- H atom loss from gaseous RuH4 to form RuH3: B2GP-PLYP-D3(BJ)//ωB97X-D3(BJ) (remark: not checked against measurements) bond dissociation energy at 0 K 2.94 eV
- gas-phase dissociation BH(NMe2)2 → B(NMe2)2 + H: PBE0-D3(BJ)//ωB97X-D3(BJ) (remark: not checked against measurements) bond dissociation energy at 0 K 4.31 eV
- gas-phase dissociation ZrCl3(NHtBu) → ZrCl2(NHtBu) + Cl: r2SCAN-D4//ωB97X-D3(BJ) (remark: not checked against measurements) bond dissociation energy at 0 K 5.02 eV
- the gas-phase dissociation Hthd → (CH3)3CCCHC(O)C(CH3)3 + OH, parent molecule: 2,2,6,6-tetramethyl-3,5-heptanedione (enol): r2SCAN-D4//ωB97X-D3(BJ) (remark: not checked against measurements) bond dissociation energy at 0 K 5.01 eV
- H atom loss from gaseous BHF2 to form BF2: B2GP-PLYP-D3(BJ)//ωB97X-D3(BJ) (remark: not checked against measurements) bond dissociation energy at 0 K 4.55 eV
- the gas-phase dissociation ScCl3(NH3) → ScCl2(NH3) + Cl: r2SCAN-D4//ωB97X-D3(BJ) (remark: not checked against measurements) bond dissociation energy at 0 K 5.34 eV
- Rh(CO)(NH3) → Rh(CO) + NH3 (gas phase): ωB97M-V//ωB97X-D3(BJ) (remark: not checked against measurements) bond dissociation energy at 0 K 1.25 eV
- Cl atom loss from gaseous CoCl2(OH2) to form CoCl(OH2): PBE0-D3(BJ)//ωB97X-D3(BJ) (remark: not checked against measurements) bond dissociation energy at 0 K 3.84 eV